WC predicts that the (11-20) surface of SrMgAgZn [R3m] (7.0 Å film) has a density of states within about 0.2 eV of the Fermi level of 0.447 states/eV per atom. r²SCAN gives a (11-20) slab of LaZnAsN [P6₃mc] (8.0-Å-thick slab) a work function of 4.1 eV. DFT-LDA predicts that a neutral S vacancy (V(S)) (site 3 of 4) in TiSnS₂Se₂ [P3m1] (periodic cell with 48 atoms) has a computed gap between filled and empty levels of 0.000 eV. r²SCAN gives a (001) slab of BiRhO₃ [Pnma] (8.0-Å-thick slab) a mean distance to the nearest neighbour of 2.047 Å, a distance between the film's outermost nuclei of 6.820 Å and a shortest distance between two atoms of 1.936 Å. PET-OMat-S (machine-learned potential) gives a (11-20) slab of NiAg₂Al₅ [R3m] (5.7-Å-thick slab) (remark: doubtful: the cells may differ in a second way, such as a distortion that only some of them made, so their differences needn't come from the stated change) a surface energy of 0.9 J/m2. r²SCAN gives a (11-20) slab of WC-type hafnium monosulfide (10.1-Å-thick slab) a work function of 3.6 eV. GGA-PBEsol predicts that substitutional Pb on the Li site (Pb(Li)) in LiCdPSe₄ [I-4] (substituted fraction x = 1/5) has a substitution energy of 2.8 eV. GGA-PBEsol gives Pb substituting for Ti in ScHf2Zr4Ti [P4/mmm] (1 in 4) a lattice constant a of 4.425 Å, a lattice constant c of 8.838 Å, a mean distance from the doped site to its 12 nearest neighbours of 3.144 Å and a change in volume per atom of 1.197 %.